the reaction N2H4* → 2 NH2* on Ru(0001) precovered with 9.8 NH per nm², 1.02 nm² cell
functional: RPBE//rev-vdW-DF2
remark: not checked against measurements; the layer rearranges into a higher form than its reference, and a lower one may exist
reaction energy (each species adsorbed separately): -0.71 eV

bare Mo(110) surface, reaction MoO2Cl2 → MoO2Cl* + Cl* at a full inhibitor layer of trimethoxy(phenyl)silane (bound by SiPh(OMe)3 → SiC9H13O3* + ½ H2; 1.3 per nm²), less one molecule per cell,, slab cell with a surface area of 1.54 nm²
functional: r2SCAN+rVV10
remark: not checked against measurements
reaction energy (from the separated reactants to the adsorbed products): -5.51 eV